{"formula": "β-Ga2O3(010) slab with a fluorinated surface holding 11.6 F per nm²", "case": "ligand transfer F* + CH3COCl → Cl* + CH3COF, which hands Cl to a top Ga atom (originally bonded to 3 F and 2 O), 1.37 nm² cell", "xc": "r2SCAN+rVV10", "remark": "the saddle covers only part of the step; the surface is metastable, as it has a lower form", "interatomic Cl-Ga distance in the activated complex (bond made by the reaction) [Å]": 2.24, "interatomic C-F distance in the activated complex (bond made by the reaction) [Å]": 2.12, "carbon-chlorine distance in the transition-state geometry, for the bond that breaks [Å]": 2.58, "lower bound on ν‡, the imaginary frequency at the saddle point [cm^-1]": 42}